{"compound": "Sb2SeS2", "space_group": "R3m", "system": "(0001) surface", "method": "r2SCAN+rVV10", "surface energy [J/m²]": 0.16}
{"compound": "Sm6Ni15As10", "space_group": "P63/m", "method": "r2SCAN+rVV10, from the Fermi surface", "mean plasma frequency [eV]": 1.83}
{"compound": "Ge4Ir4NbTa2V", "space_group": "I-42m, tetragonal", "method": "r²SCAN", "shear modulus [GPa]": 82, "Young's modulus [GPa]": 219}
{"compound": "AgAsGaInS2", "space_group": "Imm2, orthorhombic", "method": "HSE", "theoretical least direct gap [eV]": 0.88, "theoretical band gap with spin-orbit coupling [eV]": 0.86, "density [g/cm³]": 4.95, "energy above competing phases [meV/atom]": 60}
{"compound": "Cr-Pd compound CrPd", "space_group": "Cmcm, orthorhombic", "system": "(0 2 1) facet", "method": "r²SCAN", "work function [eV]": 4.35}
{"compound": "barium palladium oxide BaPd2O4", "space_group": "I41/a, tetragonal", "method": "r²SCAN", "shear modulus [GPa]": 25, "Young's modulus [GPa]": 70}
{"compound": "AuPS4Zn", "space_group": "I-4, tetragonal", "method": "TASK", "theoretical excess of the least direct gap over the band gap in TASK [eV]": 0.38}
{"compound": "indium selenide InSe", "space_group": "Cc, monoclinic", "system": "(1 1 1) facet", "method": "r²SCAN", "surface energy [J/m²]": 0.24}
{"compound": "Ba-Zn-Ga compound Ba2Zn5Ga3", "space_group": "Amm2, orthorhombic", "method": "r²SCAN", "volume [Å³ per atom]": 21.9}
{"compound": "ordered LiCu2Ge0.5Si0.5", "space_group": "P4/mmm, tetragonal", "method": "r²SCAN", "density [g/cm³]": 6.38, "energy above competing phases [meV/atom]": 23, "cohesive energy [eV/atom]": 3.60, "states at Fermi level [per eV per atom]": 0.22}
{"compound": "Pb4Fe2Cr3Sb3O16", "space_group": "Cm", "method": "r2SCAN+U", "largest atomic moment [μB]": 3.73, "magnetisation [T]": 0.00, "lead of parallel spins over the best other order [meV per magnetic atom]": -44}
{"compound": "magnesium beryllium telluride MgBe3Te4", "space_group": "Pm, monoclinic", "method": "r2SCAN+rVV10", "density [g/cm³]": 4.68, "energy above competing phases [meV/atom]": 37, "cohesive energy [eV/atom]": 3.49}
{"compound": "(1 0 3)-oriented N2OZr6 surface", "space_group": "Pnnm, orthorhombic", "method": "r²SCAN", "work function [eV]": 3.16}
{"compound": "(01-12)-oriented B6O12Te surface", "space_group": "R-3, rhombohedral", "method": "r²SCAN", "ionization potential [eV]": 8.56}
{"compound": "(1 1 0)-oriented pyrochlore Bi2O7Ru2 surface", "method": "r²SCAN", "surface energy [J/m²]": 0.97}
{"compound": "inverse spinel Mg2O4Sn", "space_group": "Imma, orthorhombic", "method": "r²SCAN", "bulk modulus [GPa]": 147}
{"compound": "beryllium tin arsenide Be2SnAs5", "space_group": "P2/m, monoclinic", "system": "temperature: 300", "method": "Boltzmann equation in PET-MAD, on a structure that the potential relaxed and DFT didn't", "mean lattice thermal conductivity at 300 K by the Boltzmann equation in a learned potential [W/(m K)]": 15.57, "lattice thermal conductivity in its best direction at 300 K by the Boltzmann equation in a learned potential [W/(m K)]": 29.94, "lattice thermal conductivity in its worst direction at 300 K by the Boltzmann equation in a learned potential [W/(m K)]": 6.05, "ratio of the best direction's lattice thermal conductivity to the worst's at 300 K by the Boltzmann equation in a learned potential": 4.95, "mean lattice thermal conductivity with one isotope of each element at 300 K by the Boltzmann equation in a learned potential [W/(m K)]": 15.90, "mean width of the phonons, as a share of their frequency, at 300 K by the Boltzmann equation in a learned potential [%]": 0.50}
{"compound": "copper palladium platinum oxide CuPdPt2O7", "space_group": "P-1, triclinic", "method": "r2SCAN+U", "volume [Å³ per atom]": 10.8}
{"compound": "copper iron gold oxide Cu3Fe4AuO8", "space_group": "R-3m, rhombohedral", "system": "temperature: 300, grain: 50", "method": "Boltzmann equation in r2SCAN+U", "remark": "without scattering by spins", "mean lattice thermal conductivity at 300 K by the Boltzmann equation in r2SCAN+U [W/(m K)]": 9.43, "lattice thermal conductivity in its worst direction at 300 K by the Boltzmann equation in r2SCAN+U [W/(m K)]": 7.90, "ratio of the best direction's lattice thermal conductivity to the worst's at 300 K by the Boltzmann equation in r2SCAN+U": 1.58, "mean lattice thermal conductivity in r2SCAN+U at 300 K in grains of 50 nm [W/(m K)]": 4.7}
{"compound": "Ag2SiTe4Zn", "space_group": "I-42m, tetragonal", "system": "temperature: 600, bands: hse06, carriers: electrons, doping: 19", "method": "AMSET without the carriers' screening of phonons (r2SCAN's bands fitted to HSE06's, with spin-orbit coupling)", "rate at which polar phonons scatter electrons in the pure crystal at 600 K [per ps]": 36.3, "Seebeck coefficient with 10¹⁹ electrons per cm³ at 600 K by AMSET [μV/K]": -182}
{"compound": "YBiAl2O6", "space_group": "R3", "system": "(01-15) surface", "method": "r²SCAN", "surface energy [J/m²]": 1.41}
{"compound": "K2NaS3SbSe", "space_group": "Pnma, orthorhombic", "method": "r2SCAN, of the electrons alone, at long wavelengths", "birefringence": 0.076, "refractive index": 2.000}
{"compound": "LiNbO3-type MgO3Ti", "method": "r²SCAN", "shear modulus [GPa]": 90, "Young's modulus [GPa]": 230}
{"compound": "Zr-Ti-Nb-In compound ZrTiNb3In", "space_group": "P4mm, tetragonal", "method": "r2SCAN+rVV10", "formation energy [eV per atom]": -0.13}